DFT results

When YNiZn [Pnma] is calculated with r²SCAN, the calculated band gap is 0.00 eV.
When La20Ag3AuS32 [I-4] is calculated with DD-r²SCANH with spin-orbit coupling, the calculated band gap is 2.23 eV.
We ran HSE on PbZrO4 [Pnc2] and found that its calculated lowest direct bandgap is 3.01 eV.
When Ca3TiO5 [I4/mcm] is calculated with r²SCAN+rVV10, the total magnetic moment per atom is 0.00 μB/atom.
When Zn3BeS4 [R3m] is calculated with r²SCAN+rVV10, the volume per atom is 18.1 Å^3/atom.
When Pr12Ni6In [Im-3] is calculated with r²SCAN (remark: 4f moments left out), the total magnetic moment per atom is 0.00 μB/atom.
When SrCaSmBiO6 [P-1] is calculated with r²SCAN+rVV10, the volume per atom is 14.7 Å^3/atom.
We ran HSE on LaGeBO5 stillwellite [P3_1] and found that its calculated band gap is 6.13 eV.